Compound; Space group; Theory; Energy separation between the two highest valence bands [eV]
Rb2AgLuF6; Fm-3m; DFT-r2SCAN; 0.00